AlAs$_{3}$BGa in Cm, Sn-on-As substitution (site 1 of 3), 1 in 18 by EV93 (remark: doubtful) -> net spin magnetisation per cell 0.331 μB, largest atomic spin magnetic moment 0.072 μB
Zn2Si3O8 in C2/m, H substituting for O (site 1 of 4), 1 in 24 by vdW-DF-cx -> net spin magnetisation per cell 1 μB, largest atomic spin magnetic moment 0.243 μB
KBa2TlI6 in R3, neutral I vacancy (site 1 of 2), 30-atom cell by BEEF-vdW -> net spin magnetisation per cell 1 μB, largest atomic spin magnetic moment 0.108 μB
Mg3V2O8 in Cmce, Ag substituting for Mg (site 2 of 2), 1 in 6 by r²SCAN+D3(BJ) -> net spin magnetisation per cell 1 μB, largest atomic spin magnetic moment 0.472 μB
cubic monocalcium silicate perovskite in Pm$\bar{3}$m, Gd-on-Ca substitution, 1 in 8 by r2SCAN meta-GGA (remark: doubtful) -> net spin magnetisation per cell 6.667 μB, largest atomic spin magnetic moment 6.582 μB
palladium(IV) fluoride in I4$_{1}$md, Ag-on-Pd substitution, 1 in 8 by r2SCAN meta-GGA -> net spin magnetisation per cell 1 μB, largest atomic spin magnetic moment 0.275 μB
Al$_{2}$P$_{2}$Sr in P6$_{3}$/mmc, Pb-on-Al substitution, 1 in 12 by r2SCAN meta-GGA (remark: doubtful: the moment doesn't fit the electron count, so bands are partly filled on this k-mesh) -> net spin magnetisation per cell 0.500 μB, largest atomic spin magnetic moment 0.032 μB
Al$_{6}$Co$_{2}$Ni$_{3}$Rh in P4mm, Ga-on-Al substitution (site 4 of 6), 1 in 24 by r2SCAN meta-GGA (remark: doubtful) -> net spin magnetisation per cell 4.699 μB